At the r2SCAN+rVV10 level, an antipolar Pbca Hf<sub>0.5</sub>Zr<sub>0.5</sub>O<sub>2</sub> (211) slab in vacuum (5 cation layers) (Miller indices w.r.t. a = 10.0, b = 5.2, c = 5.1 Å, alternating Hf/Zr planes, free in-plane lattice, areas normalized to the unrelaxed cut, clean) (remark: not checked against measurements) shows a mean M–(μ_2-O) bond distance on the face with the lower vacuum energy level of 1.99 Å, a mean net Bader charge of O with 2 nearest-neighbor cations at the face with the lower E<sub>vac</sub> of -1.26 e, a mean M–(μ_3-O) bond distance on the face with the lower vacuum energy level of 2.15 Å, a mean net Bader charge of O with 3 nearest-neighbor cations at the face with the lower E<sub>vac</sub> of -1.34 e, a mean M–(μ_4-O) bond distance on the face with the lower vacuum energy level of 2.17 Å and a mean net Bader charge of O with 4 nearest-neighbor cations at the face with the lower E<sub>vac</sub> of -1.34 e.
At the r2SCAN+rVV10 level, the 6-cation-layer CeO<sub>2</sub>(100) slab (fluorite, Fm-3m) in vacuum (1 added O (peroxo) per side per 29 Å² cell) (remark: not checked against measurements) shows an average metal–oxygen bond distance for surface O bonded to 2 cations of 2.14 Å, an average Bader charge on surface O atoms bonded to 2 cations of -1.08 e, an average metal–oxygen bond distance for surface O bonded to 4 cations of 2.36 Å, an average Bader charge on surface O atoms bonded to 4 cations of -1.22 e, a mean bond length of peroxide O bound to 2 cations at the surface of 2.39 Å and a mean Bader charge, peroxide O with CN = 2 (cations), surface of -0.59 e.